First-principles data

1. α-quartz SiO2, C_{O}-V_{O} pair, μ_tot(q = +1) = 1 μB, μ_tot(q = 0) = 2 μB: r2SCAN (remark: the spin is unsure; a lower electronic state was found; such energies were too low in their lab check) vertical luminescence energy for conduction-band electron capture, initial defect charge +1 1.05 eV, vertical photoionization energy for electron emission from charge state 0 5.90 eV, vertical emission energy for radiative hole capture at charge state 0 0.71 eV, vertical excitation energy from the VBM to the defect level, initial charge state +1 5.55 eV